[r2SCAN meta-GGA] ordered ScGa0.25Al0.75 in R-3m: G-modulus = 43.8 GPa, Young's modulus (Y) = 111 GPa, Poisson ratio = 0.27, density ρ = 3.61 g cm⁻³, inverse volume compressibility = 81.7 GPa, universal anisotropy index (5G_V/G_R + K_V/K_R − 6) = 6.4
[r2SCAN meta-GGA] Ta2Ni3 in P4/nmm: bulk modulus K = 232 GPa